First-principles data

formula  space group  case  theory  remark  result
manganese nickel nitride (Mn3NiN)  Pm-3m  uniaxial [001] strain of +0.75%  SevenNet-l3i5 (machine-learned potential)  -  total energy per atom referenced to zero strain 0.185 meV/atom; uniaxial normal stress (compression negative) 0.653 GPa
trigonal Se  -  uniaxial [1-100] strain of -1.5%  PET-OMAD-S+D3(BJ) (machine-learned potential)  -  total energy per atom referenced to zero strain 0.157 meV/atom; uniaxial normal stress (compression negative) -0.626 GPa
B2 NiMn  -  uniaxial [111] strain of -4.5%  MACE-MPA-0 (machine-learned potential)  -  total energy per atom referenced to zero strain 27.20 meV/atom; uniaxial normal stress (compression negative) -16.24 GPa
Fe-Pt-Ni compound Fe2PtNi  Pmmm  biaxially strained by -1.6% in the (010) plane  PBEsol  doubtful  total energy per atom referenced to zero strain 6.930 meV/atom
Ti-W-Sn compound TiWSn4  Fdd2  biaxially strained by +4.5% in the (001) plane  PET-MAD-S 1.6 (machine-learned potential)  -  total energy per atom referenced to zero strain 41.13 meV/atom; half-trace of the in-plane stress tensor (compression negative) 6.446 GPa
WSSe  -  sheet, +2% uniaxial strain along a shortest lattice vector  Stillinger-Weber (force field)  -  total energy per atom referenced to zero strain 4.413 meV/atom; uniaxial stress (tension positive) 2.347 N/m
Ni-Ag-Cu compound NiAgCu2  P2_1/m  biaxially strained by -2% in the (010) plane  PET-MAD-S 1.6 (machine-learned potential)  -  total energy per atom referenced to zero strain 8.651 meV/atom; half-trace of the in-plane stress tensor (compression negative) -5.205 GPa
C  Fd-3m  -1% biaxial strain in the (001) plane  r2SCAN  -  total energy per atom referenced to zero strain 4.534 meV/atom; half-trace of the in-plane stress tensor (compression negative) -12.49 GPa
LN-type ZnSnO3  -  uniaxially strained by +2% along [11-20], zero transverse strain  PBEsol  doubtful  total energy per atom referenced to zero strain 3.965 meV/atom
calcium magnesium fluoride (Ca3MgF8)  Cmmm  biaxially strained by -3% in the (010) plane  PBEsol  -  total energy per atom referenced to zero strain 15.43 meV/atom; half-trace of the in-plane stress tensor (compression negative) -6.809 GPa
ordered Ge0.125Si0.875  R3  biaxially strained by -3% in the (0001) plane  PBEsol  doubtful  total energy per atom referenced to zero strain 19.81 meV/atom
Si-III  -  biaxially strained by +1% in the (001) plane  PBE  -  total energy per atom referenced to zero strain 2.196 meV/atom; half-trace of the in-plane stress tensor (compression negative) 1.871 GPa
ordered AlP0.25As0.75  Amm2  sheared by +5.4% between the [001] and [010] axes  LDA  -  total energy per atom referenced to zero strain 11.35 meV/atom; shear stress component 3.098 GPa
ordered Hf0.25Zr0.75O2  P-4m2  biaxially strained by -0.75% in the (001) plane  SevenNet-0 (machine-learned potential)  -  total energy per atom referenced to zero strain 2.082 meV/atom; half-trace of the in-plane stress tensor (compression negative) -3.846 GPa
tantalum vanadium carbide (Ta4VC5)  I4/mmm  uniaxially strained by +3% along [100], zero transverse strain  PET-OMAD-S (machine-learned potential)  -  total energy per atom referenced to zero strain 14.37 meV/atom; uniaxial normal stress (compression negative) 14.24 GPa
Ga-Al compound GaAl11  Amm2  sheared by +1.12% between the [010] and [001] axes  PET-MAD-S 1.6 (machine-learned potential)  -  total energy per atom referenced to zero strain 0.168 meV/atom; shear stress component 0.306 GPa